Zr3GaN in Cmcm
functional: DFT (PBEsol)
calculated VBM–CBM gap: 0.00 eV

Rb3KBe2Pb2 in Pm
functional: r2SCAN meta-GGA
volumetric mass density: 4.091 g/cm³
nearest-neighbor distance averaged over all atoms: 3.047 Å
unit cell dimension a: 6.667 Å
lattice constant b: 6.626 Å
lattice parameter c: 7.137 Å
β (conventional cell): 110.4 degrees

TiSiC2 in P6_3mc
functional: MACE-MPA-0 (machine-learned potential)
elastic tensor component C44: 62.71 GPa
Poisson's ratio (Voigt–Reuss–Hill average): 0.316
longitudinal sound velocity vl (polycrystalline): 7.696 km/s
S-wave velocity of the polycrystalline material: 3.993 km/s
elastic-constant Debye temperature TD: 588.3 K

Al5PAs3Sb in C222, ordering with C2 symmetry, 40% of pairs unlike
functional: r2SCAN meta-GGA
E_form: -0.55 eV/atom

C10Br22 in P-1
functional: r²SCAN+D3(BJ)
remark: doubtful: the cells may differ in a second way, such as a distortion that only some of them made, so their differences needn't come from the stated change
V/N: 25.0 Å^3/atom

CaTiSeO6 in P312, in the CaGeSeO6 lattice
functional: r2SCAN meta-GGA
B0: 141 GPa

GeTe2 in P41212
functional: HSE06 hybrid DFT
electron band mass: 0.54 m0

C7H3ClN2O2 in P-1, pressurized to 3 GPa
functional: DFT-LDA
remark: doubtful
orientationally averaged effective hole mass (harmonic average): 2.832 m0

GdY3Al4O12 in Pm
functional: SevenNet-0 (machine-learned potential)
B0: 184 GPa

Ir3NiSi2 in I-42d
functional: DFT (PBEsol)
electronic DOS in a window of about ±0.4 eV centered on the Fermi energy: 0.648 states/eV per atom
energy difference ΔE with respect to the P-4m2 ordered configuration: 0.136 meV/atom

Zr2Co3Ni in R-3m, biaxial ε∥ = -0.75%, (10-10) plane
functional: DFT (PBEsol)
electronic DOS in a window of about ±0.2 eV centered on the Fermi energy: 1.221 states/eV per atom
strain energy: 1.676 meV/atom
half-trace of the in-plane stress tensor (compression negative): -2.839 GPa

SrAuSn2 in Cmcm
functional: r2SCAN meta-GGA
V/N: 27.7 Å^3/atom

CsScMnI6 in P312, biaxial ε∥ = +3%, (0001) plane
functional: PBEsol+DMFT
largest local d moment surviving at long times in the paramagnet: 4.855 μB
largest instantaneous d-electron local moment: 4.870 μB

LiScNiSi in F-43m
functional: MACE-MPA-0 (machine-learned potential)
remark: without LO-TO splitting
ω_max(Γ): 460 cm-1

HfAuGa in P-62m
functional: HSE06 hybrid DFT
calculated VBM–CBM gap: 0.00 eV

PdIrSi2 in P4mm
functional: MACE-MPA-0 (machine-learned potential)
E_form: -0.48 eV/atom